DFT results

DFT-r2SCAN run on Ru8VTi2ScGe3As in P4/mmm finished: compression modulus = 239 GPa